DFT results

Q: What does revTPSS give for Hf3TiO8 [P-43m]?
A: The volume per atom is 11 Å³/atom.

Task: estimate the revTPSS result for WNbC2 [Pmm2, orthorhombic].
Answer: volume per atom 11 Å³/atom